First-principles data

Q: What does rev-vdW-DF2 give for atomic Ta adsorbed on N-terminated ε-TaN(10-11)?
A: The shortest bond from adsorbate Ta to surface N is 2.00 Å and the shortest bond from adsorbate Ta to surface Ta is 2.79 Å.